DFT results

cubic LiMgPtAs [F4̄3m, no. 216] by DFT (PBEsol) (remark: without LO-TO splitting) -> highest zone-center phonon 339 cm-1
MgSc2SiO6 [R-3] by MACE-MPA-0 (machine-learned potential) (remark: without LO-TO splitting) -> highest zone-center phonon 707 cm-1
hexagonal SrAg₂Al₃ [P6/mmm, no. 191] by DFT (PBEsol) (remark: without LO-TO splitting) -> highest zone-center phonon 355 cm-1
cubic Sc₂Pt₆B [Fm3̄m, no. 225] by DFT (PBEsol) (remark: without LO-TO splitting) -> highest zone-center phonon 603 cm-1
TiMnIr [Imma] by PET-OMat-S (machine-learned potential) (remark: without LO-TO splitting) -> highest zone-center phonon 326 cm-1
monoclinic Co₂CuSn₄ [C2/m, no. 12] by PET-OMat-S (machine-learned potential) (remark: without LO-TO splitting) -> highest zone-center phonon 228 cm-1
La2BiAsO4Te2 [Amm2] by SevenNet-l3i5 (machine-learned potential) (remark: without LO-TO splitting) -> highest zone-center phonon 492 cm-1
tetragonal ordered Si₀.₁Ge₀.₉ [I4̄m2, no. 119] by MACE-MPA-0 (machine-learned potential) (remark: without LO-TO splitting) -> highest zone-center phonon 343 cm-1